Calculated properties

Formula, Symmetry, Functional, Effective mass of electrons [m0]
Zn6Te5Se, P31m, mBJ, 0.19